Calculated properties

crystal; symmetry; theory; refractive index anisotropy (Δn); refractive index (RI)
triclinic CuZnW2O8; #1; HSE06, on the structure from r²SCAN, of the electrons alone, at long wavelengths; 0.206; 2.169